DFT results

AgZn3Zr12 (P4/mmm); DFT (r2SCAN); Vzz(Ag) 0.31 ×10²¹ V/m²; electric field gradient asymmetry η at the silver nucleus 0.00